- PbPr2Se4(100) (space group I-42d): the study of adsorption in HSE06 (starting from r2SCAN+rVV10's structures) adsorption energy of O by HSE06 1.25 eV, adsorption energy of S by HSE06 0.13 eV, adsorption energy of O less that of S by HSE06 1.12 eV